Calculated properties

| formula | symmetry | system | method | remark | result |
|---|---|---|---|---|---|
| W(110) bearing 8.0 terrace F per nm² | - | etch step *WO2 + *F → WO2F(g) (the W is an adatom, and takes F from the terrace), cell area 1.13 nm² | r2SCAN+rVV10 | - | Bader charge of the reacting F atom at the transition state -0.72 e |
| boron nitride | F-43m | O-on-N substitution (ON), net magnetization 1 μB (q = 0), 0 μB (q = -1) | r²SCAN | one charge is never the lowest (negative U); such values missed their lab check | emission width at 0 K (hole capture at charge -1) 0.83 eV |
| gas-phase dissociative ionization e⁻ + C3H8 → iPr + H⁺ + 2 e⁻ | - | parent molecule: propane | B2GP-PLYP-D3(BJ)//ωB97X-D3(BJ) | this method's mean absolute error is over its lab check's limit | thermochemical threshold energy at 0 K 17.64 eV |
| gaseous ZnCl(OAc)⁻ | - | doublet, anion of: (acetato)chlorozinc | ωB97X-D3(BJ) | - | Hirshfeld charge on the Zn atom 0.09 e; Hirshfeld charge on the Cl atom -0.51 e; Hirshfeld charge on the acetato ligand -0.58 e; Hirshfeld spin population on the Zn atom 0.81; Hirshfeld spin population on the Cl atom 0.08; Hirshfeld spin population on the acetato ligand 0.10 |
| ScIr3B | Pm-3m | r2SCAN-relaxed structure | HSE06 | - | product ρλ of resistivity and mean free path (constant mean free path) 15.2 ×10⁻¹⁶ Ω m² |
| beta-Ga2O3 | C2/m | vacancy of O next to a vacancy of O, on the O site with 3 Ga neighbours at a mean 1.91 Å and the O site with 3 Ga neighbours at a mean 1.87 Å, net spin 0 μB at charge +2 and 1 μB at charge +1 | DD-r2SCAN | one charge is never the lowest (negative U); the host also self-traps holes; such values missed their lab check | vertical emission energy if radiative (hole capture at charge +1) 2.85 eV |
| gaseous Ir(PMe3) | - | name: (trimethylphosphine)iridium | ωB97M-V without VV10//ωB97X-D3(BJ) | not checked against measurements | mean static electronic polarizability 17.6 Å³ |
| gas-phase reaction WCl3(OH)3 → WCl3(OH)2 + OH | - | - | CCSD(T)//PBE0-D3(BJ) | not checked against measurements | bond dissociation enthalpy at 298 K 295.2 kJ/mol |
| rhodium aluminide | Pm-3m | pure shear stress on the (112) plane in the [-1-11] direction | PBEsol | the same calculation in r2SCAN missed its lab check | ideal shear strength (first peak of the true stress) 13.4 GPa |
| tetragonal lead(II) titanate | - | Sb-on-Ti substitution (SbTi) | DD-RSH-CAM | this method missed its lab check | highest stable charge 1 e; lowest stable charge -1 e |
| 8-formula-unit perovskite BaTiO3 cell containing 1 Y and 1 Nb in place of Ti atoms | - | minimum-energy arrangement among those tried, cell and ions relaxed to zero stress, Cm, pseudocubic directions a ≤ b ≤ c, single-domain state, fixed cell, 0 K | LDA | the same calculation in r2SCAN+rVV10 missed its lab check; the cell is polar, so this may be a frozen ferroelectric's response | lowest principal static permittivity 26.7; middle principal static permittivity 56.6; highest principal static permittivity 82.0 |
| amorphous As2Se3 | - | reaction As-As + H2O → As-OH + H-As of one molecule with one As-As bond, at one 2.52 Å bond picked for a low transition state, with the attacked As bonded to 2 Se and 1 As, and the leaving As to 2 Se and 1 As at angles of 86° and 96° to the bond | r2SCAN+rVV10 | a learned potential made the glass; other bonds change too; the highest of 2 saddles; includes a lasting rearrangement of the glass | zero-point correction to the transition-state energy (relative to the free gas and the empty glass) -0.06 eV |
| gas-phase reaction BCl2(acac) → BCl(acac) + Cl | - | acac: acetylacetonato | a collision-limit estimate on PBE0-D3(BJ) | not checked against measurements | log10 of an upper bound on the high-pressure rate constant in s⁻¹ (200 °C) -18.2; log10 of an upper bound on the high-pressure rate constant in s⁻¹ (300 °C) -12.1; log10 of an upper bound on the high-pressure rate constant in s⁻¹ (400 °C) -7.7 |
| H interstitial (H_i) near the interface, m-HfO2(001) on a-SiO2 | - | 3.4 Å inside a-SiO2 from interface 2, coordinated by 1 O (q = +1) or 1 Si (q = -1) | TASK | one site in one model; a metastable level in HSE06; its depth differs with its charge; the same calculation in HSE06 missed its lab check | transition level above valence band of monoclinic HfO2 (+1/0) 5.12 eV |
| aqueous [In(SO4)(OH)(H2O)4] | - | octahedral, singlet, ligand bound by 1 sulfuryl O; ligand, in any protonation state: sulfate | ωB97M-V/SMD//B3LYP-D4 with no outer waters | - | HOMO energy -10.109 eV; LUMO energy (may be a diffuse state) 0.162 eV; continuum solvation energy -278.1 kJ/mol; dipole moment 16.30 D |
| amorphous In-Ga-Zn-O (In:Ga:Zn = 10:1:1) | - | In atom (neighbours O at 2.03, 2.09, 2.09 and 2.24 Å; nearest metal In at 3.15 Å; 2.23 Å from the defect) at an O vacancy (charge +1; the missing O was bonded to 3 In and 1 Zn; nearest metals In at 2.2 Å, In at 2.2 Å, Zn at 2.7 Å, In at 2.8 Å and Zn at 3.7 Å) | HSE06 on r2SCAN geometries | a learned potential made the glass; this form is never the stable one in HSE06 | net s spin on the atom (in its PAW sphere) 0.011 electrons; net p spin on the atom (in its PAW sphere) 0.012 electrons; net d spin on the atom (in its PAW sphere) 0.007 electrons |